{"compound": "GeSi4", "space_group": "R-3m", "system": "B-for-Si substitution (site 3 of 4), 1/32 substitution", "method": "r2SCAN meta-GGA", "energy of substitution [eV]": 1.01}
{"compound": "NbSiC2", "space_group": "P63mc", "system": "N-for-C substitution (next to 3 Nb and 1 Si), 1/16 substitution", "method": "DFT-LDA", "energy of substitution [eV]": -2.47}
{"compound": "PtIn2", "space_group": "Fm-3m", "system": "Bi substituting for In, 1 in 16", "method": "PW91", "remark": "doubtful: it includes the strain energy of another functional's geometry", "energy of substitution [eV]": 0.47}
{"compound": "GaAl3O6", "space_group": "Cm", "system": "H-for-O substitution (site 3 of 6), 1/24 substitution", "method": "r2SCAN meta-GGA", "energy of substitution [eV]": 7.80}
{"compound": "TaSiC2", "space_group": "P3m1", "system": "Al substituting for Si (site 2 of 3), 1 in 12", "method": "DFT (PBE)", "energy of substitution [eV]": 0.52}
{"compound": "TiTaSi2", "space_group": "Immm", "system": "Sb substituting for Si, 1 in 16", "method": "DFT (PBE)", "energy of substitution [eV]": 1.02}
{"compound": "Al2GaInP4", "space_group": "R3m", "system": "Cd-for-Al substitution (site 1 of 2), 1/8 substitution", "method": "PET-OMat-S (machine-learned potential)", "energy of substitution [eV]": 1.61}
{"compound": "Pd2TiTe4Se2", "space_group": "P3m1", "system": "Cl-for-Te substitution (site 1 of 4), 1/16 substitution", "method": "MACE-MPA-0 (machine-learned potential)", "remark": "doubtful: it includes the strain energy of another functional's geometry", "energy of substitution [eV]": -1.15}
{"compound": "Sn2WMoS8", "space_group": "Pmm2", "system": "Al substituting for Sn (site 1 of 2), 1 in 4", "method": "r2SCAN+SOC", "remark": "doubtful: it includes the strain energy of another functional's geometry", "energy of substitution [eV]": -1.84}
{"compound": "GeSi5", "space_group": "Pmma", "system": "B-for-Si substitution (site 2 of 5), 1/40 substitution", "method": "PET-OMat-S (machine-learned potential)", "energy of substitution [eV]": 0.55}
{"compound": "Ge2Si3", "space_group": "Cm", "system": "Al substituting for Si (site 4 of 6), 1 in 18", "method": "DFT-LDA", "remark": "doubtful: it includes the strain energy of another functional's geometry", "energy of substitution [eV]": 0.63}
{"compound": "zincblende CdS", "space_group": "F-43m", "system": "Mg-for-Cd substitution, 1/16 substitution", "method": "DFT (PBEsol)", "remark": "doubtful", "energy of substitution [eV]": -1.58}